r2SCAN run on Ca2Ni3RuGe4 [P-4m2] finished: colour CIELAB (L*) = 79, colour CIELAB (a*) = 0.00, colour CIELAB (b*) = 12, colour CIELAB (C*) = 12
r2SCAN run on CrFe3Pd12 [P4/mmm, #123] finished: states at the Fermi level per eV per atom of its element (Cr 3d) = 1.21, states at the Fermi level per eV per atom of its element (Fe 3d) = 0.44, states at the Fermi level per eV per atom of its element (Pd 4d) = 0.55
r²SCAN+rVV10 run on Y6Ge2SiTe3 [C2/m, #12] finished: interband ε2 (3 eV) = 8.9, interband ε2 (5 eV) = 11
r²SCAN+rVV10 run on Y5Se6 [C2/m, #12] finished: elastic constant (C44) = 58.9 GPa, elastic constant (C55) = 59.5 GPa, elastic constant (C66) = 43.5 GPa, elastic constant (C15) = -23.9 GPa, elastic constant (C25) = 21.8 GPa, elastic constant (C35) = -0.9 GPa
r2SCAN run on Ti6Be23 [Fm-3m, #225] finished: interband ε2 (0.5 eV) = 44, interband ε2 (0.75 eV) = 38, interband ε2 (1 eV) = 42, interband ε2 (1.25 eV) = 38, interband ε2 (1.5 eV) = 31, interband ε2 (2 eV) = 23
r2SCAN run on SnRuSe [P2_1/c, #14] finished: calculated band gap = 0.0 eV
r2SCAN run on ScHfPd4Si2 [Amm2, #38] finished: volume = 16 Å³/atom
r²SCAN+rVV10 run on Au2PuCl6 [C2/c] finished: magnetic moment = 0.5 μB/atom
r²SCAN+rVV10 run on RbUSeS [R3m, #160] finished: nearest neighbours (U–S) = 2.84 Å, nearest neighbours (U–Se) = 2.95 Å, nearest neighbours (Rb–S) = 3.32 Å
r²SCAN+rVV10 run on C12H8CuN10 [P21/c] finished: energy above hull = 310 meV/atom, cohesive energy = 5.11 eV/atom, density = 1.74 g/cm³
r²SCAN+rVV10 run on C18H30N4O8S2 [P-1, #2] finished: hole mass (at 5° from the normal to the ab plane) = 2.5 m_e, hole mass (along [1−10]) = 18 m_e, hole mass (at 26° from the normal to the bc plane) = 37 m_e
r²SCAN+U run on Rb2ZnPu3O12 [P-1, #2] finished: field gradient Vzz (Rb) = -0.40 ×10²¹ V/m², field gradient's asymmetry (Rb) = 0.72, quadrupole coupling size (Rb) = 1.31 MHz, highest NQR line (Rb) = 0.707 MHz, field gradient Vzz (Zn) = -1.52 ×10²¹ V/m², field gradient's asymmetry (Zn) = 0.71
r²SCAN+U+rVV10 run on KCuMoCl6 [C2/c] finished: magnetic moment = 0.0 μB/atom
r2SCAN run on KCrP2S7 [C2, #5] finished: gap slope with pressure = 6.6 meV/GPa, calculated gap slope with log volume = -0.12 eV, calculated least direct gap slope with log volume = 0.32 eV, log moment slope with log volume = 0.09, hydrostatic bulk modulus = 18.2 GPa
r2SCAN run on Cu2NiS4 [Imma, #74] finished: interband ε2 (3 eV) = 7.4, interband ε2 (5 eV) = 3.4
r2SCAN run on Y3Os2O10 [P-1] finished: site moments (Os) = 0.21 μB
r2SCAN run on MoAl3 [C2/m, #12] finished: bulk modulus = 147 GPa
r²SCAN shifted to the HSE06 gap run on Tm4Si2O7S3 [I4_1/amd, #141] finished: refractive index at long wavelengths = 2.16, electronic permittivity = 4.65, refractive index at 589 nm = 2.22, birefringence at long wavelengths = 0.008, birefringence at 589 nm = 0.011, Abbe number = 24
r2SCAN run on Mg2Rh5GeP2 [P4/mbm, #127] finished: colour CIELAB (L*) = 76, colour CIELAB (a*) = 2, colour CIELAB (b*) = 3, colour CIELAB (C*) = 3
r2SCAN run on NaEuAg2In4 [Amm2] finished: states at the Fermi level = 0.42 per eV per atom
r²SCAN+rVV10 run on AuC3NH5Cl [P2_1/m, #11] finished: elastic constant (C46) = 1.8 GPa
r²SCAN+U run on Mg4Mo2O9 [C2/c] finished: elastic constant (C46) = 2.3 GPa
r2SCAN run on Nb6VPt [Pm-3, #200] finished: mean Bader basin volume (Nb) = 16.7 Å³, mean Bader basin volume (V) = 14.4 Å³, mean Bader basin volume (Pt) = 23.7 Å³
r2SCAN run on Sc2GaGe [Amm2] finished: electrons per atom (filled shells, Sc 3d) = 1.8, band centre from the Fermi level (filled shells, Sc 3d) = -1.59 eV, electrons per atom (filled shells, Ga 4s) = 1.2, band centre from the Fermi level (filled shells, Ga 4s) = -6.49 eV, electrons per atom (filled shells, Ga 4p) = 2.5, band centre from the Fermi level (filled shells, Ga 4p) = -2.53 eV
r2SCAN run on LaCe3Ac4N8 [R-3m] finished: electrons per atom (filled shells, Ce 4f) = 1.0, band centre from the Fermi level (filled shells, Ce 4f) = -0.90 eV, electrons per atom (filled shells, Ac 6d) = 1.4, band centre from the Fermi level (filled shells, Ac 6d) = -2.39 eV, electrons per atom (filled shells, Ac 5f) = 0.3, band centre from the Fermi level (filled shells, Ac 5f) = -2.39 eV
r2SCAN run on LaZrCu10 [Pmmm, #47] finished: mean Bader charge (La) = 1.46 e, mean Bader charge (Zr) = 1.67 e, mean Bader charge (Cu) = -0.31 e
r²SCAN+rVV10 run on Au2Se [Pn-3m, #224] finished: field gradient Vzz (Se) = 0.00 ×10²¹ V/m²
r²SCAN+U+rVV10 run on CrO(AsO4) [P2_1/c, #14] finished: electrons per atom (filled shells, Cr 3d) = 3.9, band centre from the valence band top (filled shells, Cr 3d) = -3.94 eV, electrons per atom (filled shells, As 4s) = 0.5, band centre from the valence band top (filled shells, As 4s) = -8.99 eV, electrons per atom (filled shells, As 4p) = 1.1, band centre from the valence band top (filled shells, As 4p) = -5.19 eV
r2SCAN run on Ta2Cr3Ge [P6_3/mmc, #194] finished: electrons per atom (filled shells, Ta 5d) = 4.0, band centre from the Fermi level (filled shells, Ta 5d) = -2.38 eV, electrons per atom (filled shells, Cr 3d) = 5.2, band centre from the Fermi level (filled shells, Cr 3d) = -2.10 eV, electrons per atom (filled shells, Ge 4s) = 1.2, band centre from the Fermi level (filled shells, Ge 4s) = -10.07 eV
r2SCAN run on Zr4CoGa12 [Im-3m] finished: mean Bader charge (Zr) = 1.38 e, mean Bader charge (Co) = -0.52 e, mean Bader charge (Ga) = -0.42 e
r2SCAN run on Ta3Au2 [I4/mmm, #139] finished: unscreened plasma energy of free electrons = 4.15 eV, least unscreened plasma energy over polarisations = 3.10 eV, lowest plasmon = 16.08 eV, sunlight absorbed by an opaque piece = 46 %, daylight through a 10 nm film = 20 %, width of hyperbolic range = 0.00 eV
r2SCAN run on Mg2Ru3Ga5 [C2/c, #15] finished: electrons per atom (filled shells, Ru 4d) = 7.6, band centre from the Fermi level (filled shells, Ru 4d) = -2.23 eV, electrons per atom (filled shells, Ga 4s) = 1.1, band centre from the Fermi level (filled shells, Ga 4s) = -6.92 eV, electrons per atom (filled shells, Ga 4p) = 2.2, band centre from the Fermi level (filled shells, Ga 4p) = -3.84 eV